Computed values

At the r²SCAN-D4//ωB97X-D3(BJ) level, the gas-phase dissociation ZrF4(PMe3) → ZrF3(PMe3) + F (remark: not checked against measurements) shows a 0 K bond dissociation energy of 6.63 eV.